Q: What does rev-vdW-DF2 give for the surface reaction CCHC(ads) → CHC(ads) + C(ads) on oxygen-covered Rh(211) (19.7 O atoms/nm²) (surface cell area 1.07 nm²) (remark: this method missed its lab check on clean surfaces' barriers; the surface itself rearranges; the layer rearranges into a higher form than its reference, and a lower one may exist; may include a further rebuilding of the surface)?
A: The activation energy from the adsorbed reactant is 2.15 eV.

Task: estimate the r²SCAN+rVV10//rev-vdW-DF2 result for adsorbed CH<sub>2</sub>CCH → adsorbed CH<sub>2</sub>CC + adsorbed H on η2-CuAl(001) with Al/Cu termination, lattice axes labelled so that b < c < a (remark: the same calculation in rev-vdW-DF2 missed its lab check).
Answer: activation energy from the adsorbed reactant 1.32 eV

Q: What does r²SCAN+rVV10//rev-vdW-DF2 give for CoH(PF<sub>3</sub>)<sub>3</sub>* → Co(PF<sub>3</sub>)<sub>3</sub>* + H* on Co(0001) (remark: the same calculation in rev-vdW-DF2 missed its lab check)?
A: The activation energy from the adsorbed reactant is 0.17 eV.

Task: estimate the RPBE//rev-vdW-DF2 result for the reaction Ir(hfac)(CO)2* → Ir(CO)2* + hfac* on Ir(211) precovered with 7.7 O per nm² (1.82 nm² cell, hfac: hexafluoroacetylacetonate) (remark: the reactant is unbound in this method, so this means little).
Answer: activation energy from the adsorbed reactant 1.16 eV

Task: estimate the r²SCAN+rVV10//rev-vdW-DF2 result for the reaction Ru(C6H6)(chd)* → Ru(cyclo[CH2CHCHCHCHCH])(C6H6)* + H* on Ru(10-15) precovered with 5.9 NH per nm² (1.69 nm² cell, chd: 1,3-cyclohexadiene) (remark: the same calculation in rev-vdW-DF2 missed its lab check on clean surfaces' barriers; the layer rearranges into a higher form than its reference, and a lower one may exist; the barrier may be far too high, as the path may not begin at the reactant's lowest pose; the search may have missed a lower arrangement of the layer; DFT didn't follow the whole path).
Answer: activation energy from the adsorbed reactant 0.89 eV

Task: estimate the r²SCAN+rVV10//rev-vdW-DF2 result for the reaction Hf(N(CH3)2)Cp(NH)* → Hf(N(CH3)2)(Cp)* + NH* on Hf/N-terminated HfN(100) (remark: the same calculation in rev-vdW-DF2 missed its lab check).
Answer: activation energy from the adsorbed reactant 2.07 eV

Q: What does rev-vdW-DF2 give for the reaction AlH(CH3)2* → Al(CH3)2* + H* on Al-terminated Al3Ta(110) precovered with 7.2 Br per nm² (1.4 nm² cell) (remark: this method missed its lab check on clean surfaces' barriers; the surface itself rearranges; the layer rearranges into a lower form than its reference; the layer has a lower arrangement that the search missed; the barrier may be too high, as the path starts above the reactants' lowest state; the saddle has no imaginary mode on a rigid slab; counts from the reactant's rearranged layer; the top may be too high, as its layer is in a higher form than the reactant's; may include a further rebuilding of the surface)?
A: The activation energy from the adsorbed reactant is 1.06 eV.

Q: What does r²SCAN+rVV10//rev-vdW-DF2 give for *MoOCl<sub>4</sub> → *MoOCl<sub>3</sub> + *Cl on CO*-precovered Mo(321), 7.2 CO* nm⁻² (surface cell area 1.11 nm²) (remark: the same calculation in rev-vdW-DF2 missed its lab check on clean surfaces' barriers; the layer rearranges into a higher form than its reference, and a lower one may exist; it may split as it lands)?
A: The activation energy from the adsorbed reactant is 0.38 eV.

Task: estimate the r²SCAN+rVV10//rev-vdW-DF2 result for the elementary step AlCl3* → AlCl2* + Cl* on the Al/Ni-terminated NiAl(110) surface precovered by 1.2 iPr-dad nm⁻² (1.64 nm² cell, iPr-dad: 1,4-diisopropyl-1,4-diazabutadiene) (remark: the same calculation in rev-vdW-DF2 missed its lab check on clean surfaces' barriers).
Answer: activation energy from the adsorbed reactant 0.35 eV and transition-state energy referenced to the vapour-phase reactant -1.88 eV

Task: estimate the rev-vdW-DF2 result for the reaction Ni(tmeda)Cl2* → NiCl2* + tmeda* on Ni/Si-terminated NiSi(111) precovered with 2.6 Si per nm² (1.54 nm² cell, tmeda: tetramethylethylenediamine) (remark: this method missed its lab check on clean surfaces' barriers; an adsorbed state may be short-lived; the saddle has no imaginary mode on a rigid slab; the surface itself rearranges; DFT didn't follow the whole path; further bonds break past the saddle).
Answer: activation energy from the adsorbed reactant 0.64 eV

Task: estimate the r²SCAN+rVV10//rev-vdW-DF2 result for SiHCl<sub>2</sub>* → SiCl<sub>2</sub>* + H* on Si-terminated HfSi(210) (b < c < a) (remark: the same calculation in rev-vdW-DF2 missed its lab check).
Answer: activation energy from the adsorbed reactant 0.58 eV

Task: estimate the RPBE//rev-vdW-DF2 result for the dissociation of adsorbed SiH<sub>4</sub> into adsorbed SiH<sub>3</sub> and H on the Cl-covered, Si-terminated CoSi<sub>2</sub>(111) surface (9.9 Cl nm⁻²) (surface cell area 1.12 nm²) (remark: the surface itself rearranges; the layer has a lower arrangement that the search missed; the layer rearranges into a higher form than its reference, and a lower one may exist; may include a further rebuilding of the surface).
Answer: activation energy from the adsorbed reactant 2.04 eV

Task: estimate the r²SCAN+rVV10//rev-vdW-DF2 result for the reaction Cu(hfac)(cod)* → Cu(cod)* + hfac* on Al-terminated θ-CuAl2(001) precovered with 1.6 hfac per nm² (1.83 nm² cell, cod: 1,5-cyclooctadiene, hfac: hexafluoroacetylacetonate) (remark: the same calculation in rev-vdW-DF2 missed its lab check on clean surfaces' barriers; the surface itself rearranges; the layer rearranges into a higher form than its reference, and a lower one may exist; an adsorbed state may be short-lived; it may split as it lands; the barrier may be far too high, as the path may not begin at the reactant's lowest pose).
Answer: activation energy from the adsorbed reactant 0.99 eV

Q: What does optB88-vdW//rev-vdW-DF2 give for the reaction NiCp(NO)* → Ni(Cp)* + NO* on Ni-terminated δ-Ni2Si(100) (axes b < a < c) precovered with 5.7 CH3 per nm² (surface cell area 1.05 nm²) (remark: the same calculation in rev-vdW-DF2 missed its lab check on clean surfaces' barriers; the layer rearranges into a higher form than its reference, and a lower one may exist; DFT didn't follow the whole path)?
A: The activation energy from the adsorbed reactant is 0.78 eV and the transition-state energy referenced to the vapour-phase reactant is -0.95 eV.

Task: estimate the rev-vdW-DF2 result for the decomposition of surface-bound SiH<sub>3</sub>N(CH<sub>3</sub>)<sub>2</sub> to surface-bound SiH<sub>2</sub>N(CH<sub>3</sub>)<sub>2</sub> and H on Si-terminated PtSi(011) (b < a < c) bearing an F precoverage of 5.1 per nm² (surface cell area 1.58 nm²) (remark: this method missed its lab check on clean surfaces' barriers; the surface itself rearranges; the layer rearranges into a higher form than its reference, and a lower one may exist; DFT didn't follow the whole path).
Answer: activation energy from the adsorbed reactant 0.40 eV and TS energy shift, covered minus clean surface, gas-referenced 0.74 eV

Task: estimate the RPBE//rev-vdW-DF2 result for the step Al(Me-amd)(CH<sub>3</sub>)_ad → Al(Me-amd)_ad + CH<sub>3</sub>_ad on the Al/Ru-terminated RuAl(110) slab (Me-amd: N,N'-dimethylacetamidinate) (remark: the top lies below the separated reactants or products).
Answer: activation energy from the adsorbed reactant -0.21 eV

Task: estimate the r²SCAN+rVV10//rev-vdW-DF2 result for CO decomposition (CO* → C* + O*) on Co/Si-terminated CoSi(100) predosed with 3.4 CO per nm² (surface cell area 1.17 nm²) (remark: the same calculation in rev-vdW-DF2 missed its lab check on clean surfaces' barriers; the energy of spin polarization is rev-vdW-DF2's; the slab's lower magnetic state isn't used).
Answer: activation energy from the adsorbed reactant 2.77 eV, transition-state energy referenced to the vapour-phase reactant 0.48 eV and TS energy shift, covered minus clean surface, gas-referenced -0.09 eV

Task: estimate the optB88-vdW//rev-vdW-DF2 result for the reaction NHNH* → 2 NH* on Pt(111) (remark: the same calculation in rev-vdW-DF2 missed its lab check).
Answer: activation energy from the adsorbed reactant 1.44 eV and transition-state energy referenced to the vapour-phase reactant -0.07 eV

Task: estimate the optB88-vdW//rev-vdW-DF2 result for the reaction SiBr2* → SiBr* + Br* on Si-terminated ZrSi2(021) (axes c < a < b) (remark: the same calculation in rev-vdW-DF2 missed its lab check).
Answer: activation energy from the adsorbed reactant 0.19 eV and transition-state energy referenced to the vapour-phase reactant -2.14 eV

Q: What does rev-vdW-DF2 give for Si<sub>3</sub>H<sub>8</sub>* → SiH<sub>3</sub>SiH<sub>2</sub>* + SiH<sub>3</sub>* on tetragonal MoSi<sub>2</sub>(112) (Si-terminated) with 2.4 (CH<sub>3</sub>)<sub>3</sub>CN/nm² preadsorbed (surface cell area 1.65 nm²) (remark: this method missed its lab check on clean surfaces' barriers; the barrier may be too high, as the path starts above the reactants' lowest state; the layer rearranges into a higher form than its reference, and a lower one may exist; only an estimate, as no saddle converged)?
A: The activation energy from the adsorbed reactant is 1.55 eV, the reverse activation barrier from the separately adsorbed products is 2.17 eV and the transition-state energy referenced to the vapour-phase reactant is 1.14 eV.

Q: What does rev-vdW-DF2 give for the reaction SiH<sub>2</sub>I<sub>2</sub>* → SiHI<sub>2</sub>* + H* on Si-terminated NbSi<sub>2</sub>(10-12) precovered with 7.8 CH<sub>3</sub> per nm² (surface cell area 1.53 nm²) (remark: this method missed its lab check on clean surfaces' barriers; the surface itself rearranges; an adsorbed state may be short-lived; it may split as it lands; the layer rearranges into a higher form than its reference, and a lower one may exist; may include a further rebuilding of the surface)?
A: The activation energy from the adsorbed reactant is 1.08 eV.

Q: What does r²SCAN+rVV10//rev-vdW-DF2 give for the reaction NiCp(NO)* → Ni(cyclo[CCHCHCHCH])(NO)* + H* on Si-terminated NiSi2(111) precovered with 15.6 Si per nm² (surface cell area 1.15 nm²) (remark: the same calculation in rev-vdW-DF2 missed its lab check on clean surfaces' barriers; the surface itself rearranges)?
A: The activation energy from the adsorbed reactant is 2.02 eV, the transition-state energy referenced to the vapour-phase reactant is 0.44 eV and the TS energy shift, covered minus clean surface, gas-referenced is 0.88 eV.

Task: estimate the optB88-vdW//rev-vdW-DF2 result for the reaction SiHI2* → SiI2* + H* on Si/Ti-terminated C54-TiSi2(131) (axes a < b < c) (remark: the same calculation in rev-vdW-DF2 missed its lab check; a lower path, on which other bonds change too, may exist).
Answer: activation energy from the adsorbed reactant 1.18 eV